Simulation summary

Ag4Cu (space group P4/nmm), (110) surface, 8.1 Å film | AM05 (remark: doubtful) | density of electronic states g(E) within roughly 0.2 eV on either side of the Fermi level 0.230 states/eV per atom
monoclinic MgHfTi2O7 (space group C2, No. 5), neutral Li_{i} center, 33 atoms per supercell | r2SCAN+rVV10 | cell spin magnetic moment 1 μB | highest spin moment of any atom 0.337 μB
tetragonal sodium tetraiodoaluminate (space group I-4, No. 82), (100) surface, 7.1 Å thick layer | r2SCAN+rVV10 (remark: doubtful: it includes the strain energy of another functional's geometry) | surface energy σ 0.07 J m⁻²
orthorhombic Pt5Cu2Ga (space group Pbam, No. 55) | HISS | density of electronic states g(E) within roughly 0.4 eV on either side of the Fermi level 0.384 states/eV per atom
V2GaC MAX phase, Fe_{V} center, 6.25% Fe doping | r2SCAN | density of electronic states g(E) within roughly 0.4 eV on either side of the Fermi level 0.556 states/eV per atom | spin polarization near the Fermi level -2.65 % | highest spin moment of any atom 2.479 μB
HfNbTe4 (space group P-3m1) | vdW-DF-cx | density of electronic states g(E) within roughly 0.4 eV on either side of the Fermi level 0.475 states/eV per atom
orthorhombic K2CuVS4 (space group Fddd, No. 70), (100) surface, 6.7 Å thick layer | r2SCAN+rVV10 | total magnetic moment per atom 0.10 μ_B/atom
Y2AuZn7 (space group P-4m2), neutral Zn-on-Y antisite, 30-atom cell, from the pure elements | PBEsol | E_f 2.82 eV